Ge<sub>3</sub>Mo<sub>4</sub>SiZr<sub>4</sub> (Pm, monoclinic) was studied in r²SCAN+SOC, where its electronic density of states near the Fermi level (within about 0.4 eV) equals 0.437 states/eV per atom.
Within LDA, AgPtB (P-3m1) (-2% uniaxial strain along [11-20]) (remark: doubtful: the cells may differ in a second way, such as a distortion that only some of them made, so their differences needn't come from the stated change) is found to have an electronic density of states near the Fermi level (within about 0.4 eV) of 0.341 states/eV per atom.
Ag<sub>2</sub>AlTe<sub>4</sub>Zn (Aem2, orthorhombic) was studied in HSE06, where its electronic density of states near the Fermi level (within about 0.4 eV) equals 0.371 states/eV per atom.
IrMnMoTa (P-43m, cubic) was studied in rVV10, where its electronic density of states near the Fermi level (within about 0.4 eV) equals 0.808 states/eV per atom, its spin polarization P close to the Fermi level equals 53.11 %, its polycrystalline shear modulus in the Voigt-Reuss-Hill approximation equals 85.25 GPa, its polycrystalline Young's modulus (Hill) equals 226.6 GPa, its ω<sub>max</sub>(Γ) of the simulation cell equals 244.6 1/cm and its largest atomic spin magnetic moment equals 2.957 μB.